Computed values

Calculations on RbAu$_3$Te$_2$ (P-3m1) with LDA (remark: doubtful: it relaxed to a cell whose proportions differ from the given one's by over 8%) yield an elastic stiffness coefficient c$_{13}$ of 18.96 GPa, an elastic stiffness coefficient c$_{33}$ of 15.83 GPa, an elastic stiffness coefficient c$_{44}$ of 19.92 GPa, a polycrystalline Poisson's ratio ν (Hill average) of 0.292, a longitudinal wave velocity of the polycrystalline aggregate of 1.926 km/s and a transverse acoustic velocity v$_T$ in polycrystalline form of 1.044 km/s.
With optPBE-vdW, we obtain for AlGeTe3 (P-31m) an elastic stiffness coefficient c$_{13}$ of 6.78 GPa, an elastic stiffness coefficient c$_{33}$ of 23.19 GPa, an elastic stiffness coefficient c$_{44}$ of 4.72 GPa and a polycrystalline Poisson's ratio ν (Hill average) of 0.269.
Calculations on ordered Zn$_{0.5}$Hg$_{0.5}$SiO$_3$ (R3) with PBEsol yield an elastic stiffness coefficient c$_{13}$ of 114.9 GPa, an elastic stiffness coefficient c$_{33}$ of 398.1 GPa, an elastic stiffness coefficient c$_{44}$ of 94.55 GPa, a polycrystalline Poisson's ratio ν (Hill average) of 0.278, a longitudinal wave velocity of the polycrystalline aggregate of 7.219 km/s and a transverse acoustic velocity v$_T$ in polycrystalline form of 4.006 km/s.
With HSE06, we obtain for CdPb2Se3 (P-3m1) an elastic stiffness coefficient c$_{13}$ of 42.38 GPa, an elastic stiffness coefficient c$_{33}$ of 82.46 GPa, an elastic stiffness coefficient c$_{44}$ of 26.08 GPa, a polycrystalline Poisson's ratio ν (Hill average) of 0.326, a longitudinal wave velocity of the polycrystalline aggregate of 3.316 km/s and a transverse acoustic velocity v$_T$ in polycrystalline form of 1.685 km/s.
With rVV10, we obtain for Sn3S5Se (R3) an elastic stiffness coefficient c$_{13}$ of 17.33 GPa, an elastic stiffness coefficient c$_{33}$ of 32.38 GPa, an elastic stiffness coefficient c$_{44}$ of 9.85 GPa and a polycrystalline Poisson's ratio ν (Hill average) of 0.266.
With PBEsol, we obtain for Ti$_3$Pt$_3$Pb$_2$Si (P3m1) an elastic stiffness coefficient c$_{13}$ of 106.4 GPa, an elastic stiffness coefficient c$_{33}$ of 221.5 GPa, an elastic stiffness coefficient c$_{44}$ of 51.83 GPa, a polycrystalline Poisson's ratio ν (Hill average) of 0.336, a longitudinal wave velocity of the polycrystalline aggregate of 4.392 km/s and a transverse acoustic velocity v$_T$ in polycrystalline form of 2.181 km/s.
Calculations on KHBr$_2$ (I4/mcm) with PBEsol yield an elastic stiffness coefficient c$_{13}$ of 7.02 GPa, an elastic stiffness coefficient c$_{33}$ of 17.35 GPa, an elastic stiffness coefficient c$_{44}$ of 5.40 GPa, a polycrystalline Poisson's ratio ν (Hill average) of 0.270, a longitudinal wave velocity of the polycrystalline aggregate of 2.749 km/s and a transverse acoustic velocity v$_T$ in polycrystalline form of 1.544 km/s.
With SOGGA, we obtain for CsCaH$_2$F (P4/mmm) an elastic stiffness coefficient c$_{13}$ of 17.27 GPa, an elastic stiffness coefficient c$_{33}$ of 105.8 GPa, an elastic stiffness coefficient c$_{44}$ of 22.59 GPa, a polycrystalline Poisson's ratio ν (Hill average) of 0.207, a longitudinal wave velocity of the polycrystalline aggregate of 4.290 km/s and a transverse acoustic velocity v$_T$ in polycrystalline form of 2.609 km/s.
Calculations on ordered ZnSe$_{0.25}$Te$_{0.75}$ (R3m) with PBEsol yield an elastic stiffness coefficient c$_{13}$ of 30.99 GPa, an elastic stiffness coefficient c$_{33}$ of 98.29 GPa, an elastic stiffness coefficient c$_{44}$ of 21.78 GPa, a polycrystalline Poisson's ratio ν (Hill average) of 0.297, a longitudinal wave velocity of the polycrystalline aggregate of 3.900 km/s and a transverse acoustic velocity v$_T$ in polycrystalline form of 2.095 km/s.
Calculations on Ta3Mn2Fe (P4/mmm) with PBEsol yield an elastic stiffness coefficient c$_{13}$ of 163.6 GPa, an elastic stiffness coefficient c$_{33}$ of 433.4 GPa, an elastic stiffness coefficient c$_{44}$ of 81.86 GPa, a largest local spin magnetic moment μ$_{spin}$ of 0.845 Bohr magnetons, a polycrystalline Poisson's ratio ν (Hill average) of 0.323 and a longitudinal wave velocity of the polycrystalline aggregate of 5.243 km/s.
With PBEsol, we obtain for YGa$_2$AlN$_4$ (I-4) an elastic stiffness coefficient c$_{13}$ of 144.1 GPa, an elastic stiffness coefficient c$_{33}$ of 187.5 GPa, an elastic stiffness coefficient c$_{44}$ of 86.90 GPa, a polycrystalline Poisson's ratio ν (Hill average) of 0.341, a longitudinal wave velocity of the polycrystalline aggregate of 6.845 km/s and a transverse acoustic velocity v$_T$ in polycrystalline form of 3.360 km/s.
Calculations on Sr4BaS5 (I4/mmm) with HSE06 yield an elastic stiffness coefficient c$_{13}$ of 19.45 GPa, an elastic stiffness coefficient c$_{33}$ of 109.5 GPa, an elastic stiffness coefficient c$_{44}$ of 25.31 GPa, a polycrystalline Poisson's ratio ν (Hill average) of 0.235, a longitudinal wave velocity of the polycrystalline aggregate of 4.949 km/s and a transverse acoustic velocity v$_T$ in polycrystalline form of 2.913 km/s.
With HSE06, we obtain for NiRh$_2$ (I4/mmm) an elastic stiffness coefficient c$_{13}$ of 205.8 GPa, an elastic stiffness coefficient c$_{33}$ of 353.5 GPa, an elastic stiffness coefficient c$_{44}$ of 185.6 GPa, a polycrystalline Poisson's ratio ν (Hill average) of 0.273, a longitudinal wave velocity of the polycrystalline aggregate of 6.207 km/s and a transverse acoustic velocity v$_T$ in polycrystalline form of 3.467 km/s.
With PBEsol, we obtain for Sc$_4$InAl$_2$N$_7$ (R3m) an elastic stiffness coefficient c$_{13}$ of 100.7 GPa, an elastic stiffness coefficient c$_{33}$ of 448.0 GPa, an elastic stiffness coefficient c$_{44}$ of 121.3 GPa, a polycrystalline Poisson's ratio ν (Hill average) of 0.241, a longitudinal wave velocity of the polycrystalline aggregate of 8.929 km/s and a transverse acoustic velocity v$_T$ in polycrystalline form of 5.217 km/s.
With PBEsol, we obtain for MgHgZn2Se4 (P3m1) an elastic stiffness coefficient c$_{13}$ of 37.61 GPa, an elastic stiffness coefficient c$_{33}$ of 100.5 GPa, an elastic stiffness coefficient c$_{44}$ of 16.18 GPa, a polycrystalline Poisson's ratio ν (Hill average) of 0.344, a longitudinal wave velocity of the polycrystalline aggregate of 3.790 km/s and a transverse acoustic velocity v$_T$ in polycrystalline form of 1.847 km/s.
Calculations on YScAg (I4mm) with PBEsol yield an elastic stiffness coefficient c$_{13}$ of 56.23 GPa, an elastic stiffness coefficient c$_{33}$ of 81.64 GPa, an elastic stiffness coefficient c$_{44}$ of 40.46 GPa, an isotropically averaged Drude plasma energy of 2.866 eV, an intraband plasma frequency ω$_p$ (E ∥ ab) of 3.209 eV and a free-carrier plasma energy in the c direction of 2.013 eV.
Calculations on Li2Be2PAs (P4mm) with PBEsol yield an elastic stiffness coefficient c$_{13}$ of 22.90 GPa, an elastic stiffness coefficient c$_{33}$ of 107.9 GPa, an elastic stiffness coefficient c$_{44}$ of 39.11 GPa, a polycrystalline Poisson's ratio ν (Hill average) of 0.224, a longitudinal wave velocity of the polycrystalline aggregate of 6.366 km/s and a transverse acoustic velocity v$_T$ in polycrystalline form of 3.797 km/s.
With PBEsol, we obtain for TiIrPt$_2$ (P4/mmm) an elastic stiffness coefficient c$_{13}$ of 209.1 GPa, an elastic stiffness coefficient c$_{33}$ of 449.4 GPa, an elastic stiffness coefficient c$_{44}$ of 192.9 GPa, an isotropically averaged Drude plasma energy of 4.658 eV, an intraband plasma frequency ω$_p$ (E ∥ ab) of 4.387 eV and a free-carrier plasma energy in the c direction of 5.157 eV.
Calculations on ordered LiMg$_{0.5}$Zn$_{0.5}$N (R3m) with PBEsol yield an elastic stiffness coefficient c$_{13}$ of 64.45 GPa, an elastic stiffness coefficient c$_{33}$ of 204.0 GPa, an elastic stiffness coefficient c$_{44}$ of 103.5 GPa, a polycrystalline Poisson's ratio ν (Hill average) of 0.192, a longitudinal wave velocity of the polycrystalline aggregate of 7.862 km/s and a transverse acoustic velocity v$_T$ in polycrystalline form of 4.852 km/s.
With PBEsol, we obtain for Mn$_4$CP (I422) an elastic stiffness coefficient c$_{13}$ of 245.4 GPa, an elastic stiffness coefficient c$_{33}$ of 364.4 GPa, an elastic stiffness coefficient c$_{44}$ of 108.5 GPa, a largest local spin magnetic moment μ$_{spin}$ of 0.695 Bohr magnetons, a polycrystalline Poisson's ratio ν (Hill average) of 0.367 and a longitudinal wave velocity of the polycrystalline aggregate of 7.306 km/s.
With LDA, we obtain for KNaCdS$_2$ (I-4m2) an elastic stiffness coefficient c$_{13}$ of 16.82 GPa, an elastic stiffness coefficient c$_{33}$ of 55.31 GPa, an elastic stiffness coefficient c$_{44}$ of 1.76 GPa and a polycrystalline Poisson's ratio ν (Hill average) of 0.373.
With HSE06, we obtain for CaHfN$_2$ (P4/nmm) an elastic stiffness coefficient c$_{13}$ of 91.92 GPa, an elastic stiffness coefficient c$_{33}$ of 205.5 GPa, an elastic stiffness coefficient c$_{44}$ of 42.10 GPa and a polycrystalline Poisson's ratio ν (Hill average) of 0.371.
Calculations on YZrP2 (R-3m) with PBEsol yield an elastic stiffness coefficient c$_{13}$ of 85.57 GPa, an elastic stiffness coefficient c$_{33}$ of 184.7 GPa, an elastic stiffness coefficient c$_{44}$ of 102.2 GPa, an isotropically averaged Drude plasma energy of 5.009 eV, an intraband plasma frequency ω$_p$ (E ∥ ab) of 5.053 eV and a free-carrier plasma energy in the c direction of 4.921 eV.
With HSE06, we obtain for Ni$_2$SnSb (P-6m2) an elastic stiffness coefficient c$_{13}$ of 101.5 GPa, an elastic stiffness coefficient c$_{33}$ of 168.9 GPa, an elastic stiffness coefficient c$_{44}$ of 84.01 GPa, a polycrystalline Poisson's ratio ν (Hill average) of 0.324, a longitudinal wave velocity of the polycrystalline aggregate of 4.728 km/s and a transverse acoustic velocity v$_T$ in polycrystalline form of 2.415 km/s.
With PBEsol, we obtain for LaTlSe$_2$ (P6$_3$/mmc) an elastic stiffness coefficient c$_{13}$ of 29.00 GPa, an elastic stiffness coefficient c$_{33}$ of 61.42 GPa, an elastic stiffness coefficient c$_{44}$ of 21.09 GPa, a polycrystalline Poisson's ratio ν (Hill average) of 0.298, a longitudinal wave velocity of the polycrystalline aggregate of 3.118 km/s and a transverse acoustic velocity v$_T$ in polycrystalline form of 1.673 km/s.
Calculations on Nb$_2$Pb (I4/mmm) with HSE06 yield an elastic stiffness coefficient c$_{13}$ of 106.6 GPa, an elastic stiffness coefficient c$_{33}$ of 254.5 GPa, an elastic stiffness coefficient c$_{44}$ of 89.71 GPa, a polycrystalline Poisson's ratio ν (Hill average) of 0.275, a longitudinal wave velocity of the polycrystalline aggregate of 4.918 km/s and a transverse acoustic velocity v$_T$ in polycrystalline form of 2.739 km/s.
With PBEsol, we obtain for Ba$_2$MgPd (R3m) an elastic stiffness coefficient c$_{13}$ of 7.97 GPa, an elastic stiffness coefficient c$_{33}$ of 19.41 GPa, an elastic stiffness coefficient c$_{44}$ of 5.53 GPa, an isotropically averaged Drude plasma energy of 2.448 eV, an intraband plasma frequency ω$_p$ (E ∥ ab) of 2.545 eV and a free-carrier plasma energy in the c direction of 2.240 eV.
With PBEsol, we obtain for WRu2Co (P4/mmm) an elastic stiffness coefficient c$_{13}$ of 264.0 GPa, an elastic stiffness coefficient c$_{33}$ of 469.5 GPa, an elastic stiffness coefficient c$_{44}$ of 235.4 GPa, an isotropically averaged Drude plasma energy of 5.859 eV, an intraband plasma frequency ω$_p$ (E ∥ ab) of 5.992 eV and a free-carrier plasma energy in the c direction of 5.582 eV.
With PBEsol, we obtain for hcp Ru an elastic stiffness coefficient c$_{13}$ of 194.8 GPa, an elastic stiffness coefficient c$_{33}$ of 704.6 GPa, an elastic stiffness coefficient c$_{44}$ of 206.0 GPa, a polycrystalline Poisson's ratio ν (Hill average) of 0.246, a longitudinal wave velocity of the polycrystalline aggregate of 7.109 km/s and a transverse acoustic velocity v$_T$ in polycrystalline form of 4.126 km/s. Experimentally, it has a C13 of 168 GPa (hcp, 300 K), a C33 of 624.2 GPa (hcp, single crystal, 298 K, adiabatic), a C44 of 185.3 GPa (hcp, single crystal, 173 K), a Poisson's ratio of 0.25 (hcp), a longitudinal speed of sound of 6530 m/s and a transverse speed of sound of 3740 m/s (hcp).
Calculations on HfZrPtS6 (P3m1) with rVV10 yield an elastic stiffness coefficient c$_{13}$ of 15.31 GPa, an elastic stiffness coefficient c$_{33}$ of 41.73 GPa, an elastic stiffness coefficient c$_{44}$ of 12.97 GPa and a polycrystalline Poisson's ratio ν (Hill average) of 0.236.
With HISS, we obtain for Rb2HgSiSe4 (I-42m) an elastic stiffness coefficient c$_{13}$ of 7.94 GPa, an elastic stiffness coefficient c$_{33}$ of 79.24 GPa, an elastic stiffness coefficient c$_{44}$ of 6.07 GPa, a polycrystalline Poisson's ratio ν (Hill average) of 0.299, a longitudinal wave velocity of the polycrystalline aggregate of 2.688 km/s and a transverse acoustic velocity v$_T$ in polycrystalline form of 1.439 km/s.
Calculations on In$_2$BiTe (R-3m) with LDA yield an elastic stiffness coefficient c$_{13}$ of 43.27 GPa, an elastic stiffness coefficient c$_{33}$ of 75.18 GPa, an elastic stiffness coefficient c$_{44}$ of 32.64 GPa, a polycrystalline Poisson's ratio ν (Hill average) of 0.318, a longitudinal wave velocity of the polycrystalline aggregate of 3.190 km/s and a transverse acoustic velocity v$_T$ in polycrystalline form of 1.649 km/s.